Task: estimate the SCAN result for cubic PdSnSb (F-43m).
Answer: heat of formation -0.32 eV/atom

Q: What does MS-PBEl give for Na2YScS4 (P-3m1)?
A: The heat of formation is -1.85 eV/atom.

Q: What does PET-MAD-S 1.6 (machine-learned potential) give for cubic Nb6VAl (Pm-3)?
A: The heat of formation is -0.07 eV/atom.

Q: What does r2SCAN give for tetragonal ordered Ta1.5Nb0.5Cr (P4/mmm)?
A: The heat of formation is 0.09 eV/atom.

Q: What does optB88-vdW give for Ruddlesden-Popper Rb3Cd2Cl7?
A: The heat of formation is -1.81 eV/atom.

Task: estimate the LDA result for monoclinic Ta3NbAs4S4 (Pm) (remark: doubtful: it includes the strain energy of another functional's geometry).
Answer: heat of formation -0.69 eV/atom

Task: estimate the PBEsol result for InAl2P2N (Imm2).
Answer: heat of formation -0.53 eV/atom

Task: estimate the AM05 result for tetragonal Ni4AgAl5 (P4/mmm).
Answer: heat of formation -0.56 eV/atom